First-principles data

Q: What does transition-state theory on HSE06-D3(BJ)//r2SCAN+rVV10 give for the etch step (*O)3Si(OH) + HF(g) + HF(g) → (*O)2SiF(OH) + *OH + HF(g) (HF breaking the Si-O back bond, with a second HF as the proton's relay) on amorphous SiO₂ surface with 1.4 free OH/nm² (reacting Si initially has O nearest neighbors at 1.62, 1.63, 1.65 and 1.66 Å and loses its bond to the one at 1.66 Å, 1.45 nm² cell) (remark: r2SCAN+rVV10 missed its lab check on barriers; a higher saddle may lie on the way; one patch of a glass that a learned potential made; one site of one small amorphous model; the barrier may be largely the molecule's release from another site; the surface is metastable, as it has a lower form)?
A: The base-10 logarithm of the first-order rate constant in s⁻¹ for reaction of the adsorbed reactant at 25 °C is -3.9 and the base-10 logarithm of the first-order rate constant in s⁻¹ for reaction of the adsorbed reactant at 250 °C is 3.4.

Q: What does transition-state theory on r2SCAN+rVV10 give for the reaction SiH2Cl* → SiHCl* + H* (decomposition of an adsorbed fragment; the group's H moves to a surface Si atom that is three or more bonds from its site, and its Si atom bonds to a surface Si atom that is two bonds from its site) at the two atoms of one dimer (Si-SiH2Cl and Si-Cl) on otherwise clean Si(001)-2x1 strained in plane by +3.0% (cell cross-section 2.51 nm² parallel to the surface) (remark: this method missed its lab check on barriers; a bare dimer is flat rather than buckled in some state; a lower path may exist; on this stretched face a flat dimer may be lower; the reference surface relaxed to a lower form)?
A: The log10(k/s⁻¹) at 400 °C is 2.8, the log10(k/s⁻¹) at 600 °C is 5.2, the log10(k/s⁻¹) at 800 °C is 6.6 and the log10(k/s⁻¹) at 1000 °C is 7.7.